formula & space group & system & theory & remark & result \\
\hline
aqueous half-reaction [Cu(OH)3(H2O)]⁻ + H⁺ + e⁻ ⇌ [Cu(OH)2]⁻ + 2 H2O & - & - & r2SCAN-D4/SMD//B3LYP-D4 with no outer waters & the same calculation in ωB97M-V/SMD missed its lab check; the method's mean absolute error on like measurements is 0.26 V & standard potential E° vs. SHE 0.77 V \\
Al & Fm-3m & Sn–vacancy pair moving on the Al sublattice, path: the lowest for long-range travel & DFT (PBEsol) & this method missed its lab check & lowest eigenvalue of the saddle-point elastic dipole tensor relative to the orientation-averaged ground state (positive for lattice expansion) -0.4 eV; middle eigenvalue of ΔP = P_saddle − ⟨P_ground state⟩, with ⟨ ⟩ the average over orientations (positive for lattice expansion) 1.3 eV; maximum eigenvalue of the elastic dipole difference P_saddle − ⟨Pgs⟩, with ⟨ ⟩ the average over orientations (positive = expansive) 4.9 eV \\
alpha-quartz SiO2 & P3221 & interstitial Na, net spin 0 μB at charge +1 and 1 μB at charge 0 & hybrid DFT (HSE06) & one charge is never the lowest (negative U) & ΔQ (+1/0) 7.29 amu^½ Å; largest atomic displacement between the +1 and 0 charge states 0.78 Å \\
CH3 adsorbed on Mo(110) with an C precoverage of 12.5 nm⁻² & - & simulation cell of 1.12 nm² in the surface plane & rev-vdW-DF2 & the surface itself rearranges; the layer rearranges into a lower form than its reference; an adsorbed state may be short-lived; may include a further rebuilding of the surface & Bader charge on the adsorbate (net) -0.48 e; ΔWF on adsorption 0.06 eV; ω_max of the adsorbate (harmonic) 2963 1/cm \\
hydroxylated α-Al2O3(0001) termination with 15.3 μ-OH/nm² & - & Si atom (bonded to 2 H and 2 Cl, and to O of the surface) of intact adsorbed SiH2Cl2, areal coverage of 0.73 per square nanometer & r2SCAN ΔSCF on r2SCAN+rVV10 geometries & not checked against measurements; a bond of the surface opens & Si 2p3/2 XPS chemical shift vs. Si bonded to 2 H and 2 Cl in SiH2Cl2 vapor -2.50 eV; Si 2p3/2 initial-state CLS (vs. Si bonded to 2 H and 2 Cl in gas-phase SiH2Cl2) -1.38 eV; core-hole screening contribution to the Si 2p3/2 BE shift (referenced to Si with 2 H and 2 Cl bonded neighbors in SiH2Cl2 vapor) -1.12 eV \\
rutile SnO2 & - & K interstitial & hybrid DFT (HSE06) & a lower state may be missing; this method missed its lab check & most positive stable charge state 1 e; lower end of the stable charge-state range 0.00 e \\
B in place of one Mo atom 5.0 Å below the Si-terminated tetragonal MoSi2(112) surface & - & B relaxes off the site & rev-vdW-DF2 & this method missed its lab check on pure metals; metastable, as the impurity lies lower away from the site & formation energy of substitutional B at the Mo site relative to BH3(g) − 3/2 H2(g) and Mo(s) 3.96 eV \\
bare silicon (001) surface with a 2×1 reconstruction & - & band of the Si-Si stretch of Si bonded to two Cl and two Si (mixed with the symmetric Si-Cl stretch of Cl bonded to Si; the higher in wavenumber of 2 such; one mode per cell) at the reacting site after the step SiCl2(g) → SiCl2* (at the two atoms of one dimer (bare Si and bare Si)), lateral cell size 2.4 nm² & rev-vdW-DF2 & the product may have lower forms & vibrational frequency in the harmonic approximation 564 1/cm \\
amorphous InGaZnO4 of low density (5.24 g/cm³) & - & O atom (of a hydroxyl; neighbours Ga at 1.96 Å (which has 4 O), Zn at 2.04 Å (5 O), In at 2.52 Å (6 O); H at 0.984 Å; 0.98 Å from the defect) at interstitial H (charge +1; as a hydroxyl; nearest metals Ga at 2.4 Å, Zn at 2.5 Å, In at 2.9 Å, Zn at 2.9 Å and Zn at 3.0 Å) & HSE06 ΔSCF on r2SCAN geometries & a learned potential made the glass; includes a lasting rearrangement of the glass; without the cell's charged background, about 0.2 eV higher per unit of positive charge & ΔEB(O 1s) with respect to the pristine-film O average 1.82 eV \\
the second transition state in the aqueous cleavage of the Si-N bond of Si(NH2)3-NH2 (a cluster model of silicon nitride) by HF & - & 3 further explicit waters, etchant at 1 mol/L, associative path; at this point: Si-N breaks & ωB97M-V/SMD//B3LYP-D4 & - & Si-N WBO (bond to leaving group) 0.09; central Si atomic charge (IAO) 1.85 e; IAO charge on the leaving N -0.86 e \\
monoclinic ZrO2 & - & pair made of a Cl atom occupying an O lattice site and a F atom occupying an O lattice site, global-minimum configuration found for each charge state & DD-r2SCAN & the supercell may bias an open shell's anisotropy; not checked against measurements & linear strain dependence of the formation energy under in-plane biaxial tension on (001), defect charge +1, Fermi level pinned at the valence band edge -202 meV/%; dE_f/dε (uniaxial stress ∥ [100], tensile ε > 0, q = +1, EF = E_VBM) 19 meV/% \\
Cl substituting for Al at the Σ5 (310)[001] symmetric tilt grain boundary in CsCl-type NiAl & - & 1.29 solute atoms per nm² & PBEsol + Landauer transport & the same calculation in r2SCAN missed its lab check on pure metals' clean boundaries; may not be converged & additional specific resistance due to the solute 0.181 fΩ m²; RA 0.737 fΩ m²; electron reflection coefficient R (mean) 42.6 %; Landauer conductance divided by cross-sectional area 0.5777 ×10¹⁵ S/m² \\
a C dangling bond (backed by three Si) near the interface of SiO2 on the polar faces of 4H-SiC (model 4) & - & 0.8 Å into the 4H-SiC from interface 2, the C face, (000-1), of 4H-SiC against SiO2, total charge 0, reaction: C• + H2 → C-H + H & HISS & one path at one site in one model; the products have a lower arrangement; the same calculation in HSE06 missed its lab check & activation energy for the reverse reaction, Ea,r 0.54 eV \\
ferroelectric orthorhombic HfO2 & - & Si–vacancy pair moving on the Hf sublattice, path: the lowest for long-range travel along one line, charge -4 & DFT (r2SCAN) & a rival form or path lies close; it may have changed its form; not checked against measurements & diffusion barrier at -1.5% volume change under isotropic (hydrostatic) strain 3.306 eV; Em at +2% biaxial (001) in-plane strain 3.829 eV; activation energy for migration with uniaxial stress along [100] giving -1% strain 3.456 eV \\
[Cu(CHO2)(H2O)3](aq) & - & tetrahedral, singlet, ligand bound by 1 carboxyl O; ligand, in any protonation state: formate & B3LYP-D4/C-PCM with 12 explicit outer waters & - & Cu–O(ligand carboxyl) bond distance (mean) 2.018 Å; average copper–water bond length 2.230 Å; number of solute–outer water hydrogen bonds with the solute as donor 5; number of H-bonds accepted from outer-shell waters 6 \\
H2S adsorbed on bare tetragonal SrTiO3(001), SrO-ended & - & coverage 0.83 per nm², intact & r2SCAN+rVV10 & the real surface's reconstruction is left out; at best metastable, as a reacted form is lower in r2SCAN+rVV10 & Bader charge on the adsorbate (net, positive for electron loss) -0.04 e; change in vacuum level on adsorption -0.17 eV \\